r2SCAN run on calcium-doped tetragonal Hf0.5Zr0.5O2 (space group P42/nmc) with Ca on 3.12% of its cation sites and compensating vacancies on 1.56% of its O sites, polar-phase (111) in-plane lattice, ε∥ = -3%, this phase in its lowest-energy epitaxial orientation, single quasirandom Zr16Hf15CaO63 supercell (remark: the same calculation in r2SCAN+rVV10 missed its lab check; the tetragonal cell is distorted, and is tetragonal only on average) finished: mean static dielectric constant at fixed strain = 21.6, static permittivity normal to the film at fixed strain, with its fourfold axis at about 55° to the film's normal = 17.8, minimum principal value of the static relative permittivity tensor at fixed strain = 16.5, median principal value of the static relative permittivity tensor, constant strain = 20.3, largest eigenvalue of the static dielectric tensor at fixed strain = 28.1
HSE06 run on monoclinic HfO2 [P21/c], interstitial W, charge -1, spin 1/2, about C1 symmetry, nucleus: Hf with 7 O at 2.04 to 2.23 Å, 5.24 Å from the atom with the most spin (remark: hardly checked against measurements for such a metal; the isotropic part lacks core polarization) finished: A_iso(¹⁷⁷Hf) = 12.4 MHz, axial part (A∥ − A_iso)/2 of the ¹⁷⁷Hf hyperfine tensor = 1.04 MHz
harmonic transition-state theory on RPBE//rev-vdW-DF2 run on the reaction CH3CO* → CH2CO* + H* on W(110) finished: decadic logarithm of the forward rate coefficient in s⁻¹ at 200 °C = 8.2, decadic logarithm of the forward rate coefficient in s⁻¹ at 300 °C = 8.9, decadic logarithm of the forward rate coefficient in s⁻¹ at 400 °C = 9.4, common logarithm of the rate constant of the back reaction in s⁻¹ per site, at 300 °C and unit coverages = 7.3
LDA run on cubic rocksalt (B1) AlN with calcium and vanadium substituting 25% and 12.5% of the cations, respectively, unstressed, disorder represented by a single Al30Ca12V6N48 quasirandom cell (remark: not checked against measurements) finished: a lattice parameter = 4.283 Å